Simulation summary

The (11$\bar{2}$0) surface of InAlN$_{2}$ (space group R3m, rhombohedral) (thickness t = 10.0 Å) was studied in HSE06@PBE, where its calculated min. direct gap equals 1.881 eV. When Al0.5In0.5N (alloy, wurtzite, P63mc) is measured, the optical gap is 2.56 eV (film, sputtered on sapphire, degenerate n-type 10^20-10^21 cm-3, Burstein-Moss shifted).
SnGeS4 (space group P2/m) was studied in PBE0@PBE, where its calculated min. direct gap equals 2.496 eV.
The (100) surface of Ga2PAs (space group C2/m) (13.1 Å film) was studied in HSE06@PBE, where its calculated min. direct gap equals 0.703 eV. In the lab, GaP0.5As0.5 (alloy, F-43m) shows a smallest direct gap of 2.04 eV (polycrystal, 1e+17 carriers per cm³, 300 K, electroreflectance).
Within PBEsol+U, ZnAs (space group Pbca, orthorhombic) is found to have a calculated min. direct gap of 0.743 eV.